DFT results

Compound & Symmetry & Functional & Remark & Enthalpy of formation [eV/atom] & experiment \\
\hline
rhombohedral GeP & #160 & r2SCAN+D3(BJ) & - & -0.01 & GeP (C2/m): formation enthalpy = -21 kJ/mol, or -0.11 eV/atom (298.15 K) \\
orthorhombic AuInSTe & #24 & PBEsol+D3(BJ) & doubtful: it relaxed to a cell whose proportions differ from the given one's by over 8% & -0.13 & - \\